When the reaction Ir(MeCp)(cod)* → Ir(MeCp)* + cod* on Ir(211) precovered with 1.1 (MeCp) per nm² (1.82 nm² cell, cod: 1,5-cyclooctadiene) is calculated with RPBE//rev-vdW-DF2 (remark: an adsorbate's ring lies on the surface, and has nearly left its metal; DFT didn't follow the whole path), the activation barrier from the adsorbed reactant is 1.24 eV.